fcc Cu Σ19(331)[1$\bar{1}$0] STGB containing a solute Co atom, area per solute atom of 1.11 nm² | r2SCAN meta-GGA (remark: not checked against measurements) | FS segregation energy with the solute in its most stable site on either fracture surface, substitutional site in bulk Cu as zero (negative = bound): -0.01 eV